Calculated properties

crystal; case; method; lattice parameter a [Å]; unit-cell edge length b [Å]; mean NN distance [Å]; thickness between the outermost atoms [Å]
In3MgBa; (100) film, with a thickness of about 7 Å; PBEsol; 4.771; 12.44; 3.051; 5.150